Computed values

Ga4 Se3 (Pnnm), temperature: 300, bands: hse06, carriers: holes, doping: 19 / AMSET without the carriers' screening of phonons (r2SCAN's bands fitted to HSE06's, with spin-orbit coupling) / thermoelectric power from AMSET for 10¹⁹ holes/cm³ at 300 K 209 uV/K / p-type PF_max (AMSET, 300 K) 3.6 μW/(cm K²) / p-type PF_max (AMSET, best axis, 300 K) 6.3 μW/(cm K²) / AMSET peak σS² along the most favorable axis divided by σS² along the least favorable axis at equal p-type doping and 300 K 2.9 / maximum p-type thermoelectric figure of merit at 300 K (assumed κ_L) 0.10
CsKAg2Te2 (P-3m1), temperature: 300, bands: hse06, carriers: holes, doping: 19 / AMSET without the carriers' screening of phonons (r2SCAN's bands fitted to HSE06's, with spin-orbit coupling) / thermoelectric power from AMSET for 10¹⁹ holes/cm³ at 300 K 183 uV/K / p-type PF_max (AMSET, 300 K) 3.4 μW/(cm K²) / p-type PF_max (AMSET, best axis, 300 K) 5.0 μW/(cm K²) / AMSET peak σS² along the most favorable axis divided by σS² along the least favorable axis at equal p-type doping and 300 K 48.7 / maximum p-type thermoelectric figure of merit at 300 K (assumed κ_L) 0.09
B1 calcium polonide, temperature: 300, bands: hse06, carriers: holes, doping: 19 / AMSET without the carriers' screening of phonons (r2SCAN's bands fitted to HSE06's, with spin-orbit coupling) / thermoelectric power from AMSET for 10¹⁹ holes/cm³ at 300 K 205 uV/K / p-type PF_max (AMSET, 300 K) 4.3 μW/(cm K²) / p-type PF_max (AMSET, best axis, 300 K) 4.3 μW/(cm K²) / AMSET peak σS² along the most favorable axis divided by σS² along the least favorable axis at equal p-type doping and 300 K 1.0 / maximum p-type thermoelectric figure of merit at 300 K (assumed κ_L) 0.11
Rb5AuI4 (I4/mmm), temperature: 300, bands: hse06, carriers: holes, doping: 19 / AMSET (r2SCAN's bands fitted to HSE06's, with spin-orbit coupling) / thermoelectric power from AMSET for 10¹⁹ holes/cm³ at 300 K 497 uV/K
Se1 Te1 (P1) / AMSET without the carriers' screening of phonons (r2SCAN's bands fitted to HSE06's, with spin-orbit coupling) / thermoelectric power from AMSET for 10¹⁹ holes/cm³ at 300 K 248 uV/K / polar optical phonon scattering rate of holes in the pure crystal at 300 K 19.0 per ps / relative contribution of polar optical phonons to hole scattering in the pure crystal at 300 K 62 % / AMSET electrical conductivity at 300 K for a hole concentration of 10¹⁹ cm⁻³ 256 S/cm
CdI2-type SiS2 (P-3m1), temperature: 300, bands: hse06, carriers: holes, doping: 19 / AMSET without the carriers' screening of phonons (r2SCAN's bands fitted to HSE06's, without spin-orbit coupling) / thermoelectric power from AMSET for 10¹⁹ holes/cm³ at 300 K 460 uV/K / p-type PF_max (AMSET, 300 K) 40.8 μW/(cm K²) / p-type PF_max (AMSET, best axis, 300 K) 47.1 μW/(cm K²) / AMSET peak σS² along the most favorable axis divided by σS² along the least favorable axis at equal p-type doping and 300 K 1.7 / maximum p-type thermoelectric figure of merit at 300 K (assumed κ_L) 0.83
hexagonal delafossite copper scandium oxide, temperature: 300, bands: hse06, carriers: holes, doping: 19 / AMSET (r2SCAN's bands fitted to HSE06's, with spin-orbit coupling) / thermoelectric power from AMSET for 10¹⁹ holes/cm³ at 300 K 543 uV/K / p-type PF_max (AMSET, 300 K) 59.0 μW/(cm K²) / p-type PF_max (AMSET, best axis, 300 K) 82.5 μW/(cm K²) / AMSET peak σS² along the most favorable axis divided by σS² along the least favorable axis at equal p-type doping and 300 K 6.6 / maximum p-type thermoelectric figure of merit at 300 K (assumed κ_L) 0.98
Al1 Cu1 Hg2 Te4 (I-4), temperature: 300, bands: hse06, carriers: holes, doping: 19 / AMSET without the carriers' screening of phonons (r2SCAN's bands fitted to HSE06's, with spin-orbit coupling) / thermoelectric power from AMSET for 10¹⁹ holes/cm³ at 300 K 264 uV/K / p-type PF_max (AMSET, 300 K) 9.0 μW/(cm K²) / p-type PF_max (AMSET, best axis, 300 K) 9.1 μW/(cm K²) / AMSET peak σS² along the most favorable axis divided by σS² along the least favorable axis at equal p-type doping and 300 K 1.0 / maximum p-type thermoelectric figure of merit at 300 K (assumed κ_L) 0.22
NaInSn2 (P212121) / AMSET without the carriers' screening of phonons (r2SCAN's bands fitted to HSE06's, with spin-orbit coupling) / thermoelectric power from AMSET for 10¹⁹ holes/cm³ at 300 K 297 uV/K / polar optical phonon scattering rate of holes in the pure crystal at 300 K 16.4 per ps / relative contribution of polar optical phonons to hole scattering in the pure crystal at 300 K 89 % / AMSET electrical conductivity at 300 K for a hole concentration of 10¹⁹ cm⁻³ 247 S/cm